{"compound": "AlAuS2", "space_group": "R-3m, no. 166", "method": "hybrid DFT (HSE06)", "CBM effective mass [m_e]": 0.31}
{"compound": "InO7Si2Y", "space_group": "C2, no. 5", "method": "DFT (r2SCAN)", "CBM effective mass [m_e]": 0.47}
{"compound": "Cd4S3SeTe2Zn2", "space_group": "C2, no. 5", "method": "SCAN+rVV10", "CBM effective mass [m_e]": 0.11}
{"compound": "Al2AsGaInSb3", "space_group": "Cm, no. 8", "method": "mBEEF", "remark": "doubtful", "CBM effective mass [m_e]": 0.15}